* GaCuSiP2S (P3_1): hybrid DFT (HSE06) minimum vertical separation between the two lowest conduction bands near the CBM (HSE06, up to 5 eV) 0.12 eV, limited electron density-of-states effective mass (HSE06) 0.56 m₀
* Al2Si5C5N2 (R3m): hybrid DFT (HSE06) minimum vertical separation between the two lowest conduction bands near the CBM (HSE06, up to 5 eV) 0.86 eV